Computed values

formula, symmetry, system, method, result
In5AlN5As, P1, -, r2SCAN, lattice parameter along the a axis 3.532 Å; unit-cell edge length b 6.252 Å; c 9.569 Å
K2TaNbO6, Imm2, "Sr substituting for K, 1 in 8", r2SCAN, lattice parameter along the a axis 5.653 Å; unit-cell edge length b 7.995 Å; c 5.653 Å; average distance from the dopant site to its 12 nearest neighbors 2.778 Å; ΔV/V (per-atom volumes) -0.546 %
SiP₂, -, 2D form, r2SCAN, lattice parameter along the a axis 3.441 Å; unit-cell edge length b 10.27 Å; thickness between the outermost atoms 5.571 Å
Ca₂Ni₃GaSi₄, #21, -, r2SCAN, lattice parameter along the a axis 5.597 Å; unit-cell edge length b 5.601 Å; c 9.896 Å
ordered ZnS₀.₅Se₀.₃₇₅Te₀.₁₂₅, #156, "P incorporated on the S sublattice (P(S)) (site 3 of 4), 1 out of 12", r2SCAN, lattice parameter along the a axis 3.938 Å; c 26.00 Å; average distance from the dopant site to its 4 nearest neighbors 2.322 Å; ΔV/V (per-atom volumes) 0.093 %
chalcopyrite MgSiAs2, I-42d, "Lu substituting for Mg, 1 in 16", r2SCAN, lattice parameter along the a axis 5.943 Å; c 10.64 Å; average distance from the dopant site to its 4 nearest neighbors 2.716 Å; ΔV/V (per-atom volumes) 0.487 %
AuAg, #187, -, r2SCAN, lattice parameter along the a axis 2.890 Å; c 4.817 Å; density 14.53 g/cm³; ⟨d_NN⟩ 2.890 Å; shortest interatomic distance 2.890 Å
LiN₃, #12, "Na incorporated on the Li sublattice (Na(Li)), 1 out of 12", r2SCAN, lattice parameter along the a axis 5.605 Å; unit-cell edge length b 3.322 Å; c 4.886 Å; average distance from the dopant site to its 6 nearest neighbors 2.395 Å; ΔV/V (per-atom volumes) 2.626 %